Calculated properties

crystal & symmetry & functional & net moment [μB per atom] \\
\hline
Cs2TcClF5 & I4mm & r2SCAN meta-GGA & 0.00 \\
FrPu2Cl6 & C2/m & r2SCAN+rVV10 & 1.22 \\
Ni6Fe5Ge & Immm & r2SCAN meta-GGA & 1.50 \\
NpCe3Na4S8 & R-3m & r2SCAN meta-GGA & 0.44 \\